Calculated properties

Li2SrCaCu2Si2S8 in P1; DFT (r2SCAN); formation energy -1.27 eV/atom
CaN2O2Y3 in I4/mmm; DFT (r2SCAN); formation energy -2.56 eV/atom
ZnBeSe2 in I-42d; r2SCAN+rVV10; formation energy -0.88 eV/atom
BaNiO7P2 in Pnma; r2SCAN+rVV10; formation energy -2.49 eV/atom